Simulation summary

Compound	Space group	Case	Theory	Bulk modulus [GPa]
WNi3	P63/mmc	-	DFT-PBEsol	266
CuHf	Pm-3m	-	DFT-PBEsol	142
CdNi2Al	P4/mmm	-	SevenNet-l3i5 (machine-learned potential)	130
BaO$_{3}$Zr	No. 148	using the SrZrO$_{3}$ cell parameters	DFT-r2SCAN	131